Computed values

[HSE] PtPd2In (space group P4/mmm) (remark: without LO-TO splitting): highest-frequency Γ mode without LO–TO splitting = 193 cm^-1
[r²SCAN+D3(BJ)] NaPS2 (space group Cc): mh* (harmonic average over directions) = 1.129 m₀
[r²SCAN] Pd3CuAu2In6 (space group R-3): mean density of states in a window of roughly ±0.4 eV centred on EF = 0.400 states/eV per atom, maximum zone-centre phonon frequency ω_max of the modelled cell = 201.9 cm^-1, mixing enthalpy with respect to P-3m1 PdAuIn2 and P-3m1 PdCuIn2 = 8.253 meV/atom
[AM05+U] Cu2CdSiS2Te2 (space group C2), -2% uniaxial strain along [001]: energy relative to the unstrained structure = 1.354 meV/atom, uniaxial normal stress (compression negative) = -0.909 GPa
[rVV10] GeSc2Te4 (space group R3m): mean density of states in a window of roughly ±0.2 eV centred on EF = 0.217 states/eV per atom
[rVV10] ZrWSSe3 (space group P3m1): frequency of the lowest Γ-point optical mode (negative values denote imaginary frequencies) = 19.84 cm^-1
[rev-vdW-DF2] ordered Zr0.5Ti2.5GaN (space group Amm2) (remark: doubtful: it includes the strain energy of another functional's geometry): E_form = -1.14 eV/atom
[MACE-MPA-0 (machine-learned potential)] In3P2As (space group I-4m2): frequency of the lowest Γ-point optical mode (negative values denote imaginary frequencies) = 60.82 cm^-1
[GGA-PBEsol] SrRhGa3 (space group I4mm) (remark: without LO-TO splitting): highest-frequency Γ mode without LO–TO splitting = 227 cm^-1
[MACE-MPA-0 (machine-learned potential)] La3AlO (space group P4/mmm): bulk modulus = 56 GPa
[DFT-LDA] InAl6Sb3As4 (space group C2/m): mean density of states in a window of roughly ±0.4 eV centred on EF = 0.367 states/eV per atom
[GGA-PBEsol] monoclinic Ba2BiTaO6: static dielectric constant κ = 79.0
[GGA-PBEsol] In2AlAs3 (space group Imm2): V/N = 26.2 Å^3/atom
[r²SCAN+D3(BJ)-ATM] AlVO4 (space group P2/c) (remark: doubtful: it includes the strain energy of another functional's geometry): E_form = -2.82 eV/atom
[GGA-PBEsol] Gd3GaO (space group Pm-3m) (remark: not the ground state): net magnetic moment μ = 4.22 Bohr magnetons per atom
[r²SCAN] CsKNa2S2 (space group P4mm): V/N = 28.3 Å^3/atom
[r²SCAN+rVV10] Nb2Ru3In (space group P4/mmm): calculated energy band gap = 0.00 eV
[r²SCAN] anti-NiAs-type NbN, at 10 GPa: relative volume change = -2.777 %
[PBEsol+D3] B2NP (space group Pmn21), -1.5% uniaxial strain along [010]: V/N = 8.5 Å^3/atom
[r²SCAN-L] Pd3Ga2B (space group Pmm2): V/N = 14.1 Å^3/atom
[MACE-MPA-0 (machine-learned potential)] BaAs2 (space group P21/m), on the lattice of CaAs2: frequency of the lowest Γ-point optical mode (negative values denote imaginary frequencies) = 90.47 cm^-1
[vdW-DF2] TaS2 (space group R-3m): mean density of states in a window of roughly ±0.2 eV centred on EF = 0.650 states/eV per atom, Fermi velocity averaged over the Fermi surface = 4.289 10⁵ m/s
[DSH] NaHF (space group C2/m): calculated energy band gap = 13.29 eV
[r²SCAN] In3GaAs4 (space group P-4m2), +1.5% biaxial strain in the (110) plane, other dimensions held (remark: without LO-TO splitting): highest-frequency Γ mode without LO–TO splitting = 239 cm^-1
[PET-OMat-S (machine-learned potential)] V3Ge2Sn (space group Imm2) (remark: doubtful: it relaxed to a cell whose proportions differ from the given one's by over 8%): frequency of the lowest Γ-point optical mode (negative values denote imaginary frequencies) = -43.54 cm^-1
[r²SCAN] MoTaC2 (space group P63/mmc), on the lattice of MoVC2: ρ(300 K) = 27.5 uOhm cm
[r²SCAN] RbCuSe (space group P-6m2): average electron effective mass = 0.12 m₀
[GGA-PBEsol] Nb8Ag (space group I4/mmm), -0.5% biaxial strain in the (001) plane: V/N = 17.4 Å^3/atom
[PET-OMAD-S (machine-learned potential)] ordered Sr0.5Ca0.5LiSn (space group P-3m1): modulus of rigidity (Hill average) = 19.94 GPa, VRH Young's modulus = 49.12 GPa, Poisson's ratio νH in the Hill approximation = 0.231, longitudinal sound velocity vl (polycrystalline) = 3.764 km/s, polycrystalline shear wave velocity = 2.225 km/s, θD from elastic constants = 247.6 K
[GGA-PBEsol] In3Al4P7 (space group R3m), +2.4% uniaxial strain along [1-100]: lattice constant a = 4.053 Å, lattice parameter c = 68.14 Å, crystal density = 3.495 g/cm³, mean nearest-neighbor separation = 2.402 Å, minimum distance from In to its nearest neighbors = 2.500 Å, d_max from In to its first coordination shell = 2.548 Å
[PET-OMat-S (machine-learned potential)] CdSiAsN (space group I212121): maximum zone-centre phonon frequency ω_max of the modelled cell = 899.6 cm^-1
[MACE-MPA-0 (machine-learned potential)] TiTaMnNi (space group F-43m): E_form = -0.25 eV/atom